Computed values

r²SCAN, without spin-orbit coupling, at 300 K predicts that cation-ordered wurtzite Zn3WN4 has an electron density-of-states effective mass of 1.29 m_e and a density of states effective mass of holes mdh of 1.46 m_e.
a calculation of effective masses (r²SCAN on HSE06's structure, without spin-orbit coupling) predicts that Hf2ZrN4 (space group Pnma, no. 62) has an electron density-of-states effective mass of 2.59 m_e, a density of states effective mass of holes mdh of 0.73 m_e, a mean hole effective mass mh* of 0.73 m_e, a minimum CB to CB+1 separation ΔE_min around the CBM of 0.00 eV, a minimum directional electron effective mass of 0.54 m_e and a maximum directional electron effective mass of 9.11 m_e.
r²SCAN predicts that SrSi2O5 (space group Cmce) has an electron density-of-states effective mass of 0.45 m_e, a density of states effective mass of holes mdh of 3.99 m_e, a minimum CB to CB+1 separation ΔE_min around the CBM of 0.55 eV, a minimum directional electron effective mass of 0.39 m_e, a maximum directional electron effective mass of 0.58 m_e and an abs(Ec↑ − Ec↓) of 0.00 eV.
a calculation of effective masses (r²SCAN on HSE06's structure, without spin-orbit coupling) gives Sr2Ge3O8 (space group C2/m, no. 12) an electron density-of-states effective mass of 0.38 m_e, a density of states effective mass of holes mdh of 8.19 m_e, a mean hole effective mass mh* of 4.30 m_e, a minimum CB to CB+1 separation ΔE_min around the CBM of 3.24 eV, a minimum directional electron effective mass of 0.31 m_e and a maximum directional electron effective mass of 0.48 m_e.
a calculation of effective masses (r²SCAN on HSE06's structure, without spin-orbit coupling) gives KInBr4 (space group Pnna, no. 52) an electron density-of-states effective mass of 0.52 m_e, a density of states effective mass of holes mdh of 4.11 m_e, a mean hole effective mass mh* of 4.74 m_e, a minimum CB to CB+1 separation ΔE_min around the CBM of 0.31 eV, a minimum directional electron effective mass of 0.48 m_e and a maximum directional electron effective mass of 0.58 m_e.
r²SCAN+rVV10 predicts that Sr3InP3 (space group Pnma, no. 62) has an electron density-of-states effective mass of 0.61 m_e, a density of states effective mass of holes mdh of 0.83 m_e, a minimum CB to CB+1 separation ΔE_min around the CBM of 0.00 eV, a minimum directional electron effective mass of 0.16 m_e, a maximum directional electron effective mass of 2.17 m_e and an abs(Ec↑ − Ec↓) of 0.00 eV.
a calculation of effective masses (r²SCAN on HSE06's structure, without spin-orbit coupling) predicts that GaAl2N3 (space group Cmc2_1, no. 36) has an electron density-of-states effective mass of 0.29 m_e, a density of states effective mass of holes mdh of 1.64 m_e, a mean hole effective mass mh* of 1.14 m_e, a minimum CB to CB+1 separation ΔE_min around the CBM of 1.64 eV, a minimum directional electron effective mass of 0.29 m_e and a maximum directional electron effective mass of 0.30 m_e.
a calculation of effective masses (r²SCAN on HSE06's structure, without spin-orbit coupling) predicts that Mg2VN3 (space group Cmc21) has an electron density-of-states effective mass of 1.60 m_e, a density of states effective mass of holes mdh of 3.68 m_e, a mean hole effective mass mh* of 1.61 m_e, a minimum CB to CB+1 separation ΔE_min around the CBM of 0.09 eV, a minimum directional electron effective mass of 0.75 m_e and a maximum directional electron effective mass of 3.17 m_e.